AuSrAs (space group P6̄m2, hexagonal) (on the lattice of SrAuP) was studied in r²SCAN, where its electronic DOS in a window of about ±0.2 eV centered on the Fermi energy equals 0.254 states/eV per atom and its average electron speed at the Fermi level equals 4.171 10⁵ m/s.